Simulation summary

HISS predicts that GaIr$_2$TiLa (I-4m2) has a bulk elastic modulus of 151 GPa. SevenNet-l3i5 (machine-learned potential) predicts that Lu2Zr2Se7 (Fd-3m) has a bulk elastic modulus of 72 GPa. PBEsol predicts that Al$_8$Ta$_3$Y (R3m) has a bulk elastic modulus of 127 GPa. PET-OMat-S (machine-learned potential) gives Pt8Pd (I4/mmm) a bulk elastic modulus of 239 GPa. PET-OMat-S (machine-learned potential) predicts that Al$_2$In$_4$As$_3$P$_3$ (P3m1) has a bulk elastic modulus of 58 GPa. PBEsol predicts that AlMnMo (I4mm) has a bulk elastic modulus of 210 GPa. PBEsol predicts that HgK$_2$SiSe$_4$ (I-42m) has a bulk elastic modulus of 24 GPa. r2SCAN gives Rh$_2$FeSc$_3$ (P4/mmm) (remark: doubtful) a bulk elastic modulus of 115 GPa. PET-OMAD-S (machine-learned potential) predicts that AgBaSb (P-6m2) has a bulk elastic modulus of 41 GPa. PBEsol gives PdCo3Si4 (R3) a bulk elastic modulus of 224 GPa. PBEsol gives Ba$_2$SeS$_2$ (Cmc2$_1$) a bulk elastic modulus of 41 GPa. PBEsol predicts that Ba2ZrSnO6 (Fm-3m) has a bulk elastic modulus of 160 GPa. PBEsol predicts that ordered Cs$_{0.75}$K$_{0.25}$I (Cmmm) has a bulk elastic modulus of 10 GPa. PET-OMat-S (machine-learned potential) predicts that Al$_2$InP$_2$Sb (Cm) has a bulk elastic modulus of 62 GPa. PBEsol gives ordered InAs$_{0.25}$P$_{0.25}$Sb$_{0.5}$ (I-4) a bulk elastic modulus of 51 GPa. PBEsol predicts that ordered Ge$_{0.5}$SiSn$_{0.5}$PbC$_2$ (P1) has a bulk elastic modulus of 121 GPa. LDA gives Ge2Sn3 (R3m) a bulk elastic modulus of 53 GPa. SevenNet-l3i5 (machine-learned potential) predicts that Zr2Nb5 (R-3m) (remark: doubtful: it relaxed to a cell whose proportions differ from the given one's by over 8%) has a bulk elastic modulus of 134 GPa. PBEsol predicts that InSrO$_6$I (P312) has a bulk elastic modulus of 88 GPa. HSE12s predicts that AlCuMg (I4mm) has a bulk elastic modulus of 71 GPa. rVV10 gives ordered Ta$_{0.5}$Nb$_{0.5}$S$_{1.75}$Se$_{0.25}$ (P3m1) a bulk elastic modulus of 46 GPa. SevenNet-l3i5 (machine-learned potential) gives Ba4Sb3AsO14 (C2/m) a bulk elastic modulus of 119 GPa. PBEsol predicts that W2TiCuAl8 (P312) has a bulk elastic modulus of 137 GPa. PET-OMAD-S (machine-learned potential) gives AlLa$_2$Si (Amm2) a bulk elastic modulus of 59 GPa. SevenNet-0 (machine-learned potential) predicts that Hf$_2$NSe (P6$_3$/mmc) has a bulk elastic modulus of 172 GPa. PET-OMAD-S (machine-learned potential) predicts that ordered In$_{0.5}$Ga$_{1.5}$PBi (P-4m2) has a bulk elastic modulus of 53 GPa. MACE-MPA-0 (machine-learned potential) gives GaZnAg$_2$ (I-4m2) a bulk elastic modulus of 69 GPa. LDA gives TlMgSbCl$_6$ (P312) (remark: doubtful: it relaxed to a cell whose proportions differ from the given one's by over 8%) a bulk elastic modulus of 23 GPa. PBEsol gives HgSrBaP$_2$ (Cmc2$_1$) a bulk elastic modulus of 47 GPa. LDA predicts that ordered CsIn$_{0.5}$Ga$_{0.5}$Se$_2$ (C2) has a bulk elastic modulus of 17 GPa. MACE-MPA-0 (machine-learned potential) predicts that LaLiSTe (P3m1) has a bulk elastic modulus of 34 GPa. PBEsol predicts that Ru$_2$TaMg (Fm-3m) has a bulk elastic modulus of 217 GPa.